Computed values

[rVV10] rhombohedral MoS6Sn2 (space group R-3): elastic constant C44 = 12.53 GPa, Poisson's ratio (Hill average) = 0.262
[PET-OMAD-S (machine-learned potential)] rhombohedral Ga2In2P3Sb (space group R3m): elastic constant C44 = 27.86 GPa, Poisson's ratio (Hill average) = 0.285, Vickers hardness (empirical estimate) = 4.706 GPa, longitudinal speed of sound in a polycrystal = 4.608 km/s, transverse speed of sound in a polycrystal = 2.525 km/s, elastic Debye temperature = 287.4 K
[PET-OMat-S (machine-learned potential)] NbTiSi (space group P-62m): elastic constant C44 = 105.4 GPa, Poisson's ratio (Hill average) = 0.266, longitudinal speed of sound in a polycrystal = 6.975 km/s, transverse speed of sound in a polycrystal = 3.937 km/s, elastic Debye temperature = 517.5 K
[PET-OMAD-S+D3(BJ) (machine-learned potential)] rhombohedral AsKLi2 (space group R-3m): elastic constant C44 = 12.14 GPa, Poisson's ratio (Hill average) = 0.152, longitudinal speed of sound in a polycrystal = 4.513 km/s, transverse speed of sound in a polycrystal = 2.890 km/s, elastic Debye temperature = 341.7 K
[MACE-MPA-0 (machine-learned potential)] tetragonal RhV5Zn2 (space group P-4m2): elastic constant C44 = 42.63 GPa, Poisson's ratio (Hill average) = 0.332, longitudinal speed of sound in a polycrystal = 5.388 km/s, transverse speed of sound in a polycrystal = 2.705 km/s, elastic Debye temperature = 379.7 K
[PET-OMat-S (machine-learned potential)] hexagonal Al3AuLa3Si2 (space group P-62m): elastic constant C44 = 55.62 GPa, Poisson's ratio (Hill average) = 0.298
[PET-OMAD-S (machine-learned potential)] tetragonal BaSr2Zn (space group P4mm): elastic constant C44 = 11.29 GPa, Poisson's ratio (Hill average) = 0.205, longitudinal speed of sound in a polycrystal = 2.763 km/s, transverse speed of sound in a polycrystal = 1.683 km/s, elastic Debye temperature = 160.1 K
[MACE-MPA-0 (machine-learned potential)] TiSi2C3 (space group P3m1): elastic constant C44 = 80.96 GPa, Poisson's ratio (Hill average) = 0.276
[DFT-PBEsol] Sc3Ru2Cd (space group P4/mmm): elastic constant C44 = 48.92 GPa, Poisson's ratio (Hill average) = 0.310, longitudinal speed of sound in a polycrystal = 4.986 km/s, transverse speed of sound in a polycrystal = 2.616 km/s, elastic Debye temperature = 334.4 K
[GFN1-xTB (tight binding)] rhombohedral Al3GaP3Sb (space group R3m): elastic constant C44 = 28.07 GPa, Poisson's ratio (Hill average) = 0.304, Vickers hardness (empirical estimate) = 4.838 GPa, longitudinal speed of sound in a polycrystal = 5.806 km/s, transverse speed of sound in a polycrystal = 3.080 km/s, elastic Debye temperature = 363.3 K
[DFT-PBEsol] InGa4BAs6 (space group P3m1): elastic constant C44 = 36.42 GPa, Poisson's ratio (Hill average) = 0.263, Vickers hardness (empirical estimate) = 6.050 GPa, longitudinal speed of sound in a polycrystal = 4.815 km/s, transverse speed of sound in a polycrystal = 2.731 km/s, elastic Debye temperature = 322.6 K
[PET-OMat-S (machine-learned potential)] tetragonal Br3INa4 (space group I-42m): elastic constant C44 = 3.55 GPa, highest zone-centre vibration of the computed cell = 175.3 cm⁻¹, Poisson's ratio (Hill average) = 0.409, longitudinal speed of sound in a polycrystal = 2.568 km/s, transverse speed of sound in a polycrystal = 1.006 km/s, elastic Debye temperature = 100.4 K
[PET-OMat-S (machine-learned potential)] tetragonal HfN4RuZr2 (space group I4/mmm): elastic constant C44 = 88.06 GPa, Poisson's ratio (Hill average) = 0.312, longitudinal speed of sound in a polycrystal = 6.427 km/s, transverse speed of sound in a polycrystal = 3.360 km/s, elastic Debye temperature = 494.3 K
[PET-OMat-S (machine-learned potential)] tetragonal AlGeRu2 (space group P4/mmm): elastic constant C44 = 56.16 GPa, Poisson's ratio (Hill average) = 0.327, longitudinal speed of sound in a polycrystal = 5.796 km/s, transverse speed of sound in a polycrystal = 2.938 km/s, elastic Debye temperature = 409.9 K
[SevenNet-0 (machine-learned potential)] tetragonal CuHf4Pd (space group P4/mmm): elastic constant C44 = 21.63 GPa, Poisson's ratio (Hill average) = 0.412, longitudinal speed of sound in a polycrystal = 3.576 km/s, transverse speed of sound in a polycrystal = 1.382 km/s, elastic Debye temperature = 173.9 K
[PET-OMAD-S+D3(BJ) (machine-learned potential)] MgZn4S5 (space group R3m): elastic constant C44 = 22.31 GPa, Poisson's ratio (Hill average) = 0.336, longitudinal speed of sound in a polycrystal = 5.434 km/s, transverse speed of sound in a polycrystal = 2.699 km/s, elastic Debye temperature = 336.3 K
[SevenNet-l3i5 (machine-learned potential)] tetragonal Al2SiTi (space group I4/mmm): elastic constant C44 = 32.26 GPa, Poisson's ratio (Hill average) = 0.372, longitudinal speed of sound in a polycrystal = 6.459 km/s, transverse speed of sound in a polycrystal = 2.917 km/s, elastic Debye temperature = 395.9 K
[WC] cubic AlCLi (space group F-43m): elastic constant C44 = 113.0 GPa, Poisson's ratio (Hill average) = 0.120, longitudinal speed of sound in a polycrystal = 11.00 km/s, transverse speed of sound in a polycrystal = 7.228 km/s, elastic Debye temperature = 1098 K
[PET-OMAD-S (machine-learned potential)] tetragonal AlAsInP (space group P-4m2): elastic constant C44 = 42.07 GPa, Poisson's ratio (Hill average) = 0.293, Vickers hardness (empirical estimate) = 4.870 GPa, longitudinal speed of sound in a polycrystal = 5.081 km/s, transverse speed of sound in a polycrystal = 2.747 km/s, elastic Debye temperature = 316.2 K
[PET-MAD-S 1.6 (machine-learned potential)] Na2SnF6 (space group P-31m): elastic constant C44 = 40.94 GPa, Poisson's ratio (Hill average) = 0.283, longitudinal speed of sound in a polycrystal = 4.641 km/s, transverse speed of sound in a polycrystal = 2.552 km/s, elastic Debye temperature = 356.7 K
[MACE-MPA-0 (machine-learned potential)] tetragonal Mn2V (space group I4/mmm): elastic constant C44 = 85.86 GPa, Poisson's ratio (Hill average) = 0.294, longitudinal speed of sound in a polycrystal = 6.372 km/s, transverse speed of sound in a polycrystal = 3.439 km/s, elastic Debye temperature = 500.6 K
[DFT-PBEsol] TiRhBi (space group F-43m): elastic constant C44 = 43.51 GPa, Poisson's ratio (Hill average) = 0.355, longitudinal speed of sound in a polycrystal = 4.447 km/s, transverse speed of sound in a polycrystal = 2.108 km/s, elastic Debye temperature = 261.1 K
[PET-MAD-S 1.6 (machine-learned potential)] rhombohedral BaSeSrTe (space group R3m): elastic constant C44 = 29.39 GPa, Poisson's ratio (Hill average) = 0.248, longitudinal speed of sound in a polycrystal = 3.716 km/s, transverse speed of sound in a polycrystal = 2.151 km/s, elastic Debye temperature = 213.6 K
[MACE-MPA-0 (machine-learned potential)] Cs2K2OIBr (space group I4mm): elastic constant C44 = 0.99 GPa, Poisson's ratio (Hill average) = 0.330
[DFT-PBEsol] In4AlP4Sb (space group R3m): elastic constant C44 = 24.33 GPa, Poisson's ratio (Hill average) = 0.306, Vickers hardness (empirical estimate) = 4.151 GPa, longitudinal speed of sound in a polycrystal = 4.590 km/s, transverse speed of sound in a polycrystal = 2.425 km/s, elastic Debye temperature = 272.4 K
[PET-OMAD-S (machine-learned potential)] tetragonal CHfSc2Sn (space group P4/mmm): elastic constant C44 = 64.94 GPa, Poisson's ratio (Hill average) = 0.230, longitudinal speed of sound in a polycrystal = 5.406 km/s, transverse speed of sound in a polycrystal = 3.202 km/s, elastic Debye temperature = 404.0 K
[PET-OMAD-S (machine-learned potential)] rhombohedral AlGaS3 (space group R3c): elastic constant C44 = 32.62 GPa, Poisson's ratio (Hill average) = 0.311, longitudinal speed of sound in a polycrystal = 6.429 km/s, transverse speed of sound in a polycrystal = 3.369 km/s, elastic Debye temperature = 431.9 K
[PET-MAD-S 1.6 (machine-learned potential)] tetragonal MoTa5 (space group P4/mmm): elastic constant C44 = 65.46 GPa, Poisson's ratio (Hill average) = 0.329, longitudinal speed of sound in a polycrystal = 3.826 km/s, transverse speed of sound in a polycrystal = 1.931 km/s, elastic Debye temperature = 247.3 K
[DFT-PBEsol] AgCuSn2 (space group P4/mmm): elastic constant C44 = -2.24 GPa
[DFT-PBEsol] SrCaAuSb (space group F-43m): elastic constant C44 = 19.11 GPa, Poisson's ratio (Hill average) = 0.278, longitudinal speed of sound in a polycrystal = 3.420 km/s, transverse speed of sound in a polycrystal = 1.897 km/s, elastic Debye temperature = 208.7 K
[PET-OMAD-S (machine-learned potential)] tetragonal CuIr2Sc3 (space group P4/mmm): elastic constant C44 = 75.53 GPa, Poisson's ratio (Hill average) = 0.293, longitudinal speed of sound in a polycrystal = 4.629 km/s, transverse speed of sound in a polycrystal = 2.504 km/s, elastic Debye temperature = 327.6 K
[PET-OMAD-S (machine-learned potential)] tetragonal Cu2HfNbSi4 (space group P4mm): elastic constant C44 = 111.7 GPa, Poisson's ratio (Hill average) = 0.252, longitudinal speed of sound in a polycrystal = 5.917 km/s, transverse speed of sound in a polycrystal = 3.408 km/s, elastic Debye temperature = 464.2 K